DFT results

## Si(111), with one H on each top Si atom, etch step (*Si)GeI3 + HCl(g) → *SiH + GeI3Cl(g) (HCl breaking the last Ge-Si back bond), 1.15 nm² cell
rev-vdW-DF2//r2SCAN+rVV10 results
remark: not checked against measurements
energy of adsorption before the reaction step (negative if bound): -0.24 eV
reaction energy ΔE = E(separated products) − E(separated reactants): 0.18 eV
ΔE_rxn (separated reactants → adsorbed products, before desorption): -0.09 eV
energy to desorb the gaseous product: 0.27 eV